First-principles data

[HSE06 ΔSCF on r2SCAN geometries] InGaZnO4 (P2/m), O–Al complex (O_{i}–Al_{Zn}), Ga and Zn ordered in rows, charge -1, on the O site with 2 Ga at 1.89 to 1.90 Å and 2 Zn at 1.99 to 2.34 Å, atom: Zn with 6 O at 2.00 to 2.23 Å, 2.0 Å from the defect (remark: such values missed their lab check, which had only other elements): Zn 2p BE shift vs. pristine crystal = -0.67 eV